Calculated properties

With PBEsol ΔSCF on r²SCAN+rVV10 geometries, we obtain for a C atom (in C16H41HfN4; bonded to 3 H and C; one of 8 alike) of reacted Hf(NEt2)4 (turned into C16H41HfN4 (with H from the slab, on O)) on amorphous Al2O3 bearing 7.2 OH groups per square nanometer (coverage 0.45 per nm²) (remark: not checked against measurements; one small patch, and a learned potential made the glass; the surface is metastable, as it has a lower form; other products may be lower) a core-level C 1s binding-energy shift (relative to C bonded to 3 H and C in gaseous Hf(NEt2)4) of -0.14 eV.
With RPBE ΔSCF on r²SCAN+rVV10 geometries, we obtain for a C atom (bonded to H and 2 C, and to 2 Mo of the surface) of intact adsorbed Mo(C6H6)2 on bare Mo(110) (coverage 0.89 per nm²) (remark: not checked against measurements; partly dissociated, with a bond stretched by over 18%) a core-level C 1s binding-energy shift (relative to C bonded to H, 2 C and Mo in gaseous Mo(C6H6)2, after adding the adsorbate-free surface's work function) of -0.89 eV.
Calculations on a C atom (bonded to 3 H and S) of intact adsorbed MeSH on clean (101)-oriented anatase-type TiO2 surface (coverage 0.86 per nm²) with r²SCAN ΔSCF on r²SCAN+rVV10 geometries (remark: not checked against measurements) yield a core-level C 1s binding-energy shift (relative to C bonded to 3 H and S in gaseous MeSH) of -0.51 eV, an initial-state part of the C 1s shift (relative to C bonded to 3 H and S in gaseous MeSH) of 0.87 eV and a final-state (screening) part of the C 1s shift (relative to C bonded to 3 H and S in gaseous MeSH) of -1.38 eV.
With PBEsol ΔSCF on r²SCAN+rVV10 geometries, we obtain for a C atom (in C2H5; bonded to 3 H and C) of reacted ZnEt2 (split into C2H5Zn (on Ga and O) and C2H5 (on Ga)) on bare β-Ga2O3(010) (coverage 0.73 per nm²) (remark: not checked against measurements; the surface is metastable, as it has a lower form; other products may be lower) a ΔBE(C 1s) relative to the C bonded to 3 H and C in gaseous diethylzinc of 0.14 eV.
With PBEsol ΔSCF on r²SCAN+rVV10 geometries, we obtain for a C atom (in C4F3; bonded to C and F, and to O of the surface; C-C 1.34 Å, C-F 1.36 Å, C-surface O 1.26 Å) of reacted hexafluorobutadiene (split into 3 × F (on La) and C4F3 (on La and O)) on bare (0001)-oriented slab of hexagonal La2O3 (coverage 0.83 per nm²) (remark: not checked against measurements; other products may be lower; a little less sure, as it converged slowly) a C 1s binding energy shift relative to C bonded to 2 F and C in gas-phase C4F6 of -2.36 eV.
Calculations on a C atom (bonded to 3 H and N; one of 8 alike) of intact adsorbed Zr(NMe2)4 on clean Si(100)-p(2×2) with buckled dimers (coverage 0.85 per nm²) with HSE06 ΔSCF on r²SCAN+rVV10 geometries (remark: not checked against measurements) yield a C 1s XPS binding-energy shift referenced to the 8-atom mean for C bonded to 3 H and N in gaseous Zr[N(CH3)2]4 of 0.03 eV.
Calculations on a C atom (in C2H8NSi; bonded to 3 H and N; one of 2 alike) of reacted SiH3(NMe2) (split into C2H8NSi (on O) and H (on Si)) on dehydrated amorphous SiO2 surface exposing strained silicon atoms and bearing 1.4 free OH groups per square nanometer (coverage 0.69 per nm²) with r²SCAN ΔSCF on r²SCAN+rVV10 geometries (remark: not checked against measurements; one small patch, and a learned potential made the glass; the surface is metastable, as it has a lower form; other products may be lower) yield a core-level C 1s binding-energy shift (relative to C bonded to 3 H and N in gaseous SiH3(NMe2)) of -0.20 eV, an initial-state part of the C 1s shift (relative to C bonded to 3 H and N in gaseous SiH3(NMe2)) of 0.56 eV and a final-state (screening) part of the C 1s shift (relative to C bonded to 3 H and N in gaseous SiH3(NMe2)) of -0.76 eV.
With r²SCAN ΔSCF on r²SCAN+rVV10 geometries, we obtain for a C atom (bonded to H, 2 C and Ru; one of 8 alike) of intact adsorbed RuCp2 on bare monoclinic HfO2(001) (coverage 0.95 per nm²) (remark: not checked against measurements; the surface is metastable, as it has a lower form; a bond of the surface opens) a core-level C 1s binding-energy shift (relative to C bonded to H, 2 C and Ru in gaseous RuCp2) of 0.59 eV, an initial-state part of the C 1s shift (relative to C bonded to H, 2 C and Ru in gaseous RuCp2) of 1.48 eV and a final-state (screening) part of the C 1s shift (relative to C bonded to H, 2 C and Ru in gaseous RuCp2) of -0.89 eV.